crystal, symmetry, case, method, remark, result
orthorhombic TiTa5NiPt, Pmm2, -, EAM (force field), -, cell volume per atom 17 A^3/atom
trigonal AlGeS3, P-31m, -, HSE06+D3, -, cell parameter a 6.000 angstrom; length of lattice vector c 6.568 angstrom; ρ 3.176 g/cc; mean distance to the closest neighbouring atom 2.265 angstrom; average distance from Al to its 6 nearest neighbors 2.453 angstrom
CaPd2GeSi, I4mm, -, r2SCAN+SOC, -, electronic DOS in a window of about ±0.2 eV centered on the Fermi energy 0.496 states/eV per atom
tetragonal Ni4ZnAl3 (110) surface, P4/mmm, t_film = 8.1 Å, r²SCAN, -, E_surf 1.8 J m⁻²
AmCl3, P63/m, "(0001) surface, 4.1 Å film", GGA-PBEsol, -, E_surf 0.1 J m⁻²
trigonal MgIn6Sn2, P-3m1, -, GGA-PBEsol, -, cell parameter a 5.171 angstrom; length of lattice vector c 9.889 angstrom; ρ 6.894 g/cc; mean distance to the closest neighbouring atom 3.138 angstrom; shortest interatomic distance 3.078 angstrom
tetragonal LaCoGeN (100) surface, P4/nmm, t_film = 7.6 Å, MACE-MPA-0 (machine-learned potential), -, E_surf 1.3 J m⁻²
tetragonal CoNi3Cu2 (110) surface, P4mm, t_film = 7.0 Å, HSE06, -, computed bandgap 0.0 eV
triclinic Ag2Cu4O7F, P1, middle impurity pair, HSE06, -, electronic DOS in a window of about ±0.4 eV centered on the Fermi energy 0.225 states/eV per atom
monoclinic La2AlSi, P21/m, -, r²SCAN, -, cell volume per atom 28 A^3/atom
rhombohedral Sc2VAlO6, R3, -, SevenNet-0 (machine-learned potential), -, Voigt–Reuss–Hill shear modulus 56.50 GPa; Young's modulus (Voigt–Reuss–Hill average) 152.7 GPa; second-order elastic constant C11 280.6 GPa; second-order elastic constant C12 159.7 GPa; second-order elastic constant C13 115.4 GPa; second-order elastic constant C33 220.4 GPa
Au3Ag, Cmmm, "neutral Ag interstitial, 32-atom cell, Au-rich", MACE-MPA-0 (machine-learned potential), -, formation energy E_f 3.4 eV
trigonal Pb2SnS2Te (11-20) surface, P-3m1, t_film = 8.5 Å, SG4, -, IP 4.3 eV
cadmium monoxide, -, "film, in (101) orientation,, roughly 10 Å in thickness, outermost Cd sites occupied by Mg", HSE06, -, computed min. direct gap 2.288 eV
monoclinic WGeAs, C2/m, -, GGA-PBEsol, -, cell volume per atom 17 A^3/atom
cubic Cs2PbPdCl6, Fm-3m, "neutral interstitial O atom, periodic cell with 40 atoms", SG4, -, electronic DOS in a window of about ±0.4 eV centered on the Fermi energy 0.345 states/eV per atom
tetragonal YScCu (110) surface, I4mm, t_film = 11.7 Å, SOGGA, -, electronic DOS in a window of about ±0.2 eV centered on the Fermi energy 1.447 states/eV per atom
YPt4GaAl2, R-3m, "Si substituting for Ga, 1 in 4", r²SCAN, -, cell parameter a 4.248 angstrom; length of lattice vector c 25.88 angstrom; avg. dopant–NN distance (8 neighbors) 2.513 angstrom; change in average atomic volume -0.368 %
monoclinic SnGe4C (010) surface, Cm, t_film = 7.6 Å, r²SCAN, -, conduction band minimum below the vacuum level 4.3 eV
tetragonal MgNiP (100) surface, P4/nmm, t_film = 9.4 Å, r²SCAN, -, electronic DOS in a window of about ±0.2 eV centered on the Fermi energy 0.588 states/eV per atom
tetragonal Sc8SnSb5, I-4, "substitutional Bi impurity at the Sb site (site 1 of 2), on 1 of 10 sublattice sites", HSE06, -, electronic DOS in a window of about ±0.4 eV centered on the Fermi energy 0.800 states/eV per atom
Mo2Rh4CoNi, Ima2, -, HSE06, doubtful: it includes the strain energy of another functional's geometry, E_f -0.2 eV/atom
orthorhombic SnSi5C4Ge2, Pmm2, -, r²SCAN, -, electronic DOS in a window of about ±0.4 eV centered on the Fermi energy 0.106 states/eV per atom
NbMo2Si6, C222, "Hf substituting for Mo, 1 in 8", GGA-PBEsol, "doubtful: the average over energy may be far from the value at the Fermi level itself, and can even change the other way", electronic DOS in a window of about ±0.4 eV centered on the Fermi energy 0.294 states/eV per atom
rhombohedral Mg2Au4AgAl (11-20) surface, R-3m, t_film = 6.8 Å, GGA-PBEsol, -, E_surf 1.0 J m⁻²
monoclinic Pb4Sn3S4Se3, Cm, "neutral vacancy on the Se sublattice (site 2 of 3), 42 atoms per supercell, pure elements as reference", HSE06, -, formation energy E_f 2.0 eV
Ti5Ru4Al, P4/mmm, -, vdW-DF3-opt2, -, electronic DOS in a window of about ±0.2 eV centered on the Fermi energy 0.528 states/eV per atom
tetragonal Rb2ScAgF6, I4/mmm, "substitutional O impurity at the F site, on 1 of 18 sublattice sites", GGA-PBEsol, "doubtful: the moment doesn't fit the electron count, so bands are partly filled on this k-mesh", computed largest energy gap near the Fermi level 3.026 eV; computed E_gap (HOMO-LUMO) 0.000 eV
trigonal Hf2ZrTiN4, P3m1, "substitutional S impurity at the N site (next to 6 Hf), on 1 of 16 sublattice sites", LDA, -, electronic DOS in a window of about ±0.4 eV centered on the Fermi energy 0.317 states/eV per atom
rhombohedral IrCo (10-11) surface, R-3m, t_film = 6.8 Å, r²SCAN, doubtful: this method may have relaxed the cell to another structure than the given one, WF 5.0 eV
trigonal Rb2LiRhH6 (11-20) surface, P-3m1, t_film = 11.8 Å, PET-OMat-S (machine-learned potential), -, E_surf 0.3 J m⁻²
monoclinic MgZnS2, Cm, -, GGA-PBEsol, -, bulk modulus B_0 68 GPa